Crystal; Space group; Functional; Remark; Top optical phonon [cm⁻¹]
HfZrRu₂O₈; C222, no. 21; SevenNet-l3i5 (machine-learned potential); "not the ground state; without LO-TO splitting"; 805
LuInGa₂O₆; P-3m1, no. 164; MACE-MPA-0 (machine-learned potential); without LO-TO splitting; 663